Simulation summary

- alpha-Si3N4 (P31c), interstitial Ta: r²SCAN with HSE06 band edges (remark: a lower state may be missing; the carriers may be the host's own; a charge may not be stable) lower end of the stable charge-state range -3 e
- 2H-WS2 (P63/mmc), interstitial Cr: r²SCAN+rVV10 with HSE06 band edges (remark: a lower state may be missing; a further charge may be stable) lower end of the stable charge-state range 0.00 e
- HfZrO4 (P21), In on Zr's site, an ordered alloy: r²SCAN with HSE06 band edges (remark: this method missed its lab check) lower end of the stable charge-state range -1 e
- h-BN (P63/mmc), Cr(B): r²SCAN+rVV10 with HSE06 band edges (remark: a charge may not be stable; this method missed its lab check) lower end of the stable charge-state range -2 e